Calculated properties

KNi2CoO6 in C2/m was studied in r²SCAN+U, where its directionally averaged isotopically pure lattice thermal conductivity κ_lat at room temperature from the Boltzmann transport equation with r²SCAN+U equals 37.96 W/mK.